| Crystal | Case | Theory | Remark | Spin moment inside the atomic spheres of the bromine at 13.3 fs [μ_B] | Spin moment inside the atomic spheres of the bromine at 28.3 fs [μ_B] | Spin moment inside the atomic spheres of the bromine at 43.3 fs [μ_B] | Spin moment inside the atomic spheres of the bromine at 61.3 fs [μ_B] | Spin moment inside the atomic spheres of the bromine at 82.3 fs [μ_B] | Spin moment inside the atomic spheres of the bromine at 106.3 fs [μ_B] |
|---|---|---|---|---|---|---|---|---|---|
| hydroxylated monoclinic HfO2(001), with 7.6 bridging OH per nm², then modified (OH replaced by Br: 3.8 per nm²) | recoil ejection of Br from the surface, PKA: Br with 2 Br–Hf bonds to the surface, depth from topmost atom: 0.87 Å, E$_{PKA}$ = 6.37 eV, direction: outward normal, cell: 1.06 nm², temperature: 0 K, one trajectory | r2SCAN molecular dynamics | the fragment may still share charge with the slab where its flight was stopped | 0.00 | 0.00 | 0.00 | 0.00 | 0.00 | 0.00 |